Within DFT (r2SCAN), Zr3Co2Ga4 in #174 is found to have a stiffness matrix element C11 of 223 GPa, a stiffness matrix element C12 of 84.1 GPa, a stiffness matrix element C13 of 112 GPa, a stiffness matrix element C33 of 184 GPa and a stiffness matrix element C44 of 102 GPa.
Within r2SCAN+rVV10, C6H18Cl4MnN2 in #14 is found to have a net magnetization of 0.00 μB/atom.